{"compound": "Pt2AgGa", "space_group": "P4/mmm, tetragonal", "system": "Al substituting for Ga, 1 in 8", "method": "BLYP", "density of states within about 0.4 eV of the Fermi energy [states/eV per atom]": 0.254}
{"compound": "Ca2Ir2GaSi", "space_group": "P4mm", "system": "Mg substituting for Ca (8-fold site), 1 in 8", "method": "HISS", "density of states within about 0.4 eV of the Fermi energy [states/eV per atom]": 0.272}
{"compound": "Y8GeAs3Te3", "space_group": "R-3m, rhombohedral", "system": "neutral N interstitial, 30-atom cell", "method": "r²SCAN", "density of states within about 0.4 eV of the Fermi energy [states/eV per atom]": 0.331}
{"compound": "Mo3Ir", "space_group": "Pm-3n, cubic", "system": "Zn substituting for Ir, 1 in 8", "method": "r2SCAN+SOC", "density of states within about 0.4 eV of the Fermi energy [states/eV per atom]": 0.960}
{"compound": "TaW4Mo", "space_group": "P21/m", "system": "Ti substituting for Ta, 1 in 4", "method": "PBEsol", "density of states within about 0.4 eV of the Fermi energy [states/eV per atom]": 0.430}
{"compound": "LaAg2Sn2", "space_group": "P4/nmm, tetragonal", "system": "In substituting for Sn (4-fold site), 25% In", "method": "LAK", "density of states within about 0.4 eV of the Fermi energy [states/eV per atom]": 0.365}
{"compound": "B2 VRu", "space_group": "Pm-3m", "method": "optB88-vdW+SOC", "density of states within about 0.4 eV of the Fermi energy [states/eV per atom]": 1.650}
{"compound": "In2SnBi2", "space_group": "C2/m, monoclinic", "system": "Tl substituting for In (2-fold site), 1 in 12", "method": "PBEsol", "remark": "doubtful", "density of states within about 0.4 eV of the Fermi energy [states/eV per atom]": 0.460}
{"compound": "Ga4N3P", "space_group": "R3m", "method": "r2SCAN+SOC", "density of states within about 0.4 eV of the Fermi energy [states/eV per atom]": 0.048}
{"compound": "Au3SnSb2", "space_group": "I4/mmm, tetragonal", "method": "PBEsol", "density of states within about 0.4 eV of the Fermi energy [states/eV per atom]": 0.433}
{"compound": "Zr4C2SbAs", "space_group": "P-6m2, hexagonal", "system": "neutral Zr-on-As antisite, 32-atom cell", "method": "MS0", "density of states within about 0.4 eV of the Fermi energy [states/eV per atom]": 0.438}
{"compound": "In4Ga2As3Sb3", "space_group": "Pm, monoclinic", "method": "HSE06", "density of states within about 0.4 eV of the Fermi energy [states/eV per atom]": 0.040}
{"compound": "Pt4AuSn", "space_group": "P2_1/m, monoclinic", "system": "Al substituting for Pt (next to 1 Au, 10 Pt and 1 Sn), 1 in 16", "method": "MS0", "density of states within about 0.4 eV of the Fermi energy [states/eV per atom]": 0.466}
{"compound": "Ta6NbWC8", "space_group": "Immm, orthorhombic", "system": "neutral missing Ta atom (site 1 of 3), 32-atom cell", "method": "PBEsol", "density of states within about 0.4 eV of the Fermi energy [states/eV per atom]": 0.306}
{"compound": "HfPdAgIn", "space_group": "F-43m, cubic", "method": "LDA", "density of states within about 0.4 eV of the Fermi energy [states/eV per atom]": 0.405}
{"compound": "Ca2LaPt2", "space_group": "I4/mmm", "method": "revTPSS", "density of states within about 0.4 eV of the Fermi energy [states/eV per atom]": 0.623}